[r²SCAN] triclinic Bi2TlCl7 (space group #2), neutral Cl vacancy (VCl) (site 2 of 7), supercell size: 40 atoms: net magnetic moment of the simulation cell (spin only) = 1.003 Bohr magnetons, maximum local spin moment = 0.412 Bohr magnetons